cubic Pb4Ru4O13 (F-43m, #216) / r2SCAN meta-GGA / net magnetic moment 0.00 μB/atom
monoclinic LaScSi2O4N2(1 1 0) surface (C2/c, #15) / r2SCAN meta-GGA / ionization energy 5.92 eV
orthorhombic Pb2YAgTe4 (Cmmm, #65) / Meep, on r²SCAN+rVV10 with the gap of HSE06 / wire-grid extinction ratio at 365 nm 33.1 dB / wire-grid transmittance at 365 nm 66 %
tetragonal Al2BiAs (I-42d, #122) / strained cells' stresses (r²SCAN+rVV10) / longitudinal modulus, as AMSET was given it 106 GPa
tetragonal AcZnAsO (P4/nmm, #129), temperature: 300 / HSE06 hybrid DFT / lattice thermal conductivity along c at 300 K by the Boltzmann equation in HSE06 2.44 W/(m K)
orthorhombic LaNiP2 (Pnma, #62) / r²SCAN, with independent particles / film's extinction coefficient k at 248 nm 1.91 / film's refractive index n at 248 nm 2.20
rhombohedral WB6O12 (R-3, #148) / r2SCAN meta-GGA / volume 11.1 Å³/atom
orthorhombic MgHfNbN3 (Imm2, #44) / DFT (PBEsol) / bulk modulus 254 GPa